DFT results

When Al6AsSb5 (space group Pmm2) is calculated with PET-OMat-S (machine-learned potential), the lowest optical phonon at the zone centre (negative if imaginary) is 48.46 cm⁻¹.
We ran LDA on CdAg2GeTe4 (space group #121) (remark: doubtful: it includes the strain energy of another functional's geometry) and found that its energy of formation is -0.07 eV per atom.
We ran HSE06 on Mo2TiHfO10 (space group #2) (+2.4% axial strain along [001] at fixed cross-section) (remark: doubtful) and found that its hole mass (harmonic mean over directions) is 5.140 m_e.
We ran r²SCAN on magnesium gallium selenide (MgGa2Se4) (space group #111) and found that its energy of formation is -0.92 eV per atom.
We ran SCAN+rVV10 on FeKO6I (space group #149) (P = 5 GPa) and found that its largest spin moment on one atom is 1.670 μB.
We ran PET-OMat-S (machine-learned potential) on Mg2CdH6 (space group Fm-3m) and found that its energy of formation is 0.37 eV per atom.
We ran PET-OMat-S (machine-learned potential) on Fe2Ni4SeS3 (space group Cm) (remark: without LO-TO splitting) and found that its top optical phonon is 461 cm⁻¹.
We ran r²SCAN on Co3RuSi8 (space group #65) (P = 8 GPa) and found that its computed band gap is 0.00 eV.
We ran HSE06 on TaIr2Co (space group Amm2) (on the lattice of MoIr2Co) and found that its density of states within about 0.2 eV of the Fermi level is 0.288 states/eV per atom.
As measured, unstrained Ti2MgO4 (spinel, Fd-3m) has a = 8.474 Å (powder) and a density of 4.05 g/cm³ (pycnometry). We ran r²SCAN on spinel Ti2MgO4 (uniaxial strain ∥ [111]: +1.2%) and found that its lattice constant a is 8.474 Å, its density is 4.019 g/cm³, its mean distance to the nearest neighbour is 1.982 Å, its shortest distance from Ti to its first shell of neighbours is 2.050 Å, its longest distance from Ti to its first shell of neighbours is 2.053 Å and its mean transverse strain is -0.402 %.
We ran SevenNet-0 (machine-learned potential) on Ru6AgPt (space group #123) (remark: without LO-TO splitting) and found that its top optical phonon is 209 cm⁻¹.
We ran LAK on Ag2CoNiAl4 (space group P4mm) (on the lattice of Ru2CoNiAl4) and found that its net moment is 0.11 μB per atom.